{"formula": "IrPd2Pt3", "sg": "C2/m, no. 12", "xc": "r²SCAN", "interband contribution to ε2 at 0.5 eV": 247, "interband contribution to ε2 at 0.75 eV": 109, "interband contribution to ε2 at 1 eV": 64, "interband contribution to ε2 at 1.25 eV": 44, "interband contribution to ε2 at 1.5 eV": 34, "interband contribution to ε2 at 2 eV": 22}
{"formula": "LaMgInTe3", "sg": "Cmcm", "xc": "r2SCAN+rVV10", "mean net atomic charge of La from Bader analysis [e]": 1.72, "mean net atomic charge of Mg from Bader analysis [e]": 1.58, "mean net atomic charge of In from Bader analysis [e]": 0.57, "mean net atomic charge of Te from Bader analysis [e]": -1.29}
{"formula": "CaTa2O6", "sg": "C2/m, no. 12", "xc": "r2SCAN shifted to the HSE06 gap", "direct absorption edge (α = 1 μm⁻¹) [eV]": 6.24, "computed offset of the absorption onset above the band gap [eV]": 0.37, "direct absorption edge (α = 10 μm⁻¹) [eV]": 6.59, "α_dir(589 nm) [per μm]": 0.00, "η_max of an ideal 0.5 μm thick solar cell (direct transitions only) [%]": 0.0}
{"formula": "HfCu6Si2", "sg": "P4/mmm, no. 123", "xc": "r²SCAN", "density of states at the Fermi level [per eV per atom]": 0.33}
{"formula": "Mg3Rh2PdSn3", "sg": "P-62m, no. 189", "xc": "r²SCAN", "plasma frequency [eV]": 3.91, "RMS Fermi velocity [×10⁵ m/s]": 7.17, "ρλ [×10⁻¹⁶ Ω m²]": 25.4, "minimum unscreened plasma frequency [eV]": 3.31, "largest intraband plasma frequency [eV]": 4.18, "ρ × λ (best axis) [×10⁻¹⁶ Ω m²]": 23.7}
{"formula": "MgNi3F8", "sg": "R-3m, no. 166", "xc": "r2SCAN+U+rVV10", "site-projected magnetic moment of Ni [μ_B]": 1.75}
{"formula": "LiBa4W2N7", "sg": "P2/c, no. 13", "xc": "r2SCAN with spin–orbit coupling", "spin splitting ΔEVB [meV]": 0.00, "valence-band linear Rashba/Dresselhaus spin-splitting coefficient [eV Å]": 0.00, "magnitude of the conduction-band spin splitting [meV]": 0.00, "linear spin-splitting coefficient of the conduction band [eV Å]": 0.00}
{"formula": "ThSnTe3", "sg": "P2_1/m, no. 11", "xc": "r2SCAN+rVV10", "computed minimum direct band gap with spin-orbit coupling [eV]": 0.83}